{"compound": "BiSbTe", "space_group": "P3m1", "system": "(11-20) surface, 6.6 Å film", "method": "GGA-PBE", "remark": "doubtful: it includes the strain energy of another functional's geometry", "surface energy [J/m2]": 0.32}
{"compound": "WMo3C4", "space_group": "Imm2", "system": "Ti substituting for W, 1 in 4", "method": "GGA-PBEsol", "substitution energy [eV]": 0.15}
{"compound": "K2NbO6Sb", "space_group": "Fm-3m", "method": "SevenNet-0 (machine-learned potential)", "formation energy [eV/atom]": -2.03}
{"compound": "NZr", "space_group": "P6_3/mmc", "method": "GGA-PBEsol", "density of states within about 0.2 eV of the Fermi level [states/eV per atom]": 0.374}
{"compound": "Li3AgMg2C4O12", "space_group": "P1", "method": "GGA-PBE", "remark": "doubtful: it includes the strain energy of another functional's geometry", "formation energy [eV/atom]": -1.78}
{"compound": "GeSiW", "space_group": "I4mm", "system": "(110) facet, 11.6 Å film", "method": "SCAN", "density of states within about 0.2 eV of the Fermi level [states/eV per atom]": 0.578}
{"compound": "MgZnO2", "space_group": "I41/amd", "system": "(001) surface, 8.6 Å film", "method": "HSE06@PBE", "theoretical band gap [eV]": 2.95, "expt.": "Mg0.5Zn0.5O (alloy): band gap 4.5 eV (film)"}
{"compound": "Ba3GeO5", "space_group": "I4/mcm", "method": "DFT-LDA", "theoretical widest gap near the Fermi level [eV]": 3.014, "theoretical gap between filled and empty levels [eV]": 3.014}
{"compound": "FeSi-type RuSi", "system": "neutral Si_{Ru}, 32-atom cell", "method": "r2SCAN meta-GGA", "remark": "doubtful", "net spin moment of the cell [μB]": 0.009}
{"compound": "B3 AlSb", "system": "(110) facet, 8.7 Å film", "method": "r2SCAN meta-GGA", "theoretical band gap [eV]": 1.08, "expt.": "bulk AlSb (sphalerite, F-43m): band gap 1.6 eV (298 K)"}
{"compound": "CN2Nb2W", "space_group": "Amm2", "system": "(010) facet, 8.8 Å film", "method": "GGA-PBE", "work function [eV]": 4.23}
{"compound": "NbMoSe4", "space_group": "Pmmn", "method": "PBE+D3(BJ)", "lattice constant a [Å]": 3.353, "lattice constant b [Å]": 12.51, "lattice constant c [Å]": 5.810, "density [g/cm³]": 6.880, "mean distance to the nearest neighbour [Å]": 2.547, "mean spacing of the layers [Å]": 6.253}
{"compound": "SSeSr2", "space_group": "P4/nmm", "system": "neutral V_{Se} (site 2 of 2), 32-atom cell", "method": "GGA-PBE", "theoretical widest gap near the Fermi level [eV]": 1.462, "theoretical gap between filled and empty levels [eV]": 0.000}
{"compound": "La8O8TeSSe2", "space_group": "C2/m", "method": "SevenNet-0 (machine-learned potential)", "shear modulus (Hill average) [GPa]": 38.11, "Young's modulus (Hill average) [GPa]": 98.51, "highest zone-centre vibration of the computed cell [cm⁻¹]": 408.8, "energy of mixing from La4O4SSe and La4O4TeSe in the P2/m structure [meV/atom]": 10.27, "Poisson's ratio (Hill average)": 0.292, "longitudinal speed of sound in a polycrystal [km/s]": 4.615}
{"compound": "BeCuIrLi", "space_group": "F-43m", "method": "GGA-PBEsol", "formation energy [eV/atom]": -0.14}
{"compound": "TiBr3", "system": "sheet", "method": "GGA-PBEsol", "work function [eV]": 4.92}